Simulation summary

NbCo4Al3 [I4/mmm], -2% biaxial strain in the (001) plane; r²SCAN; DOS within ~0.2 eV of E_F: 0.734 states/eV per atom; strain-induced change in total energy: 71.58 meV atom⁻¹; average of the two in-plane principal stresses (tension taken as positive): 1.970 GPa